| crystal | case | theory | remark | Ru 3d5/2 core-level binding energy (CLBE, Fermi-level reference, aligned to one measured peak) [eV] | Ru 3d5/2 binding energy shift relative to the substrate peak [eV] |
|---|---|---|---|---|---|
| Ru(0001), with a quarter layer of O in hcp hollows (2×2) | surface Ru atom (bonded to 9 Ru, and to Cl of the adsorbate; 1.2 Å below the adsorbate-free surface's top heavy atom) beside intact adsorbed SiMe2Cl2, coverage 0.99 per nm² | PBEsol ΔSCF on r²SCAN+rVV10 geometries | its lab check passed, but had no case like this; at best metastable, as a reacted form is lower | 279.66 | -0.34 |